DFT results

Crystal; Space group; Method; Density [g/cm³]; Energy above competing phases [meV/atom]; Cohesive energy [eV/atom]; States at Fermi level [per eV per atom]
hexagonal Y2AsTe; P6_3/mmc, no. 194; r2SCAN meta-GGA; 5.84; -30; 5.11; 0.45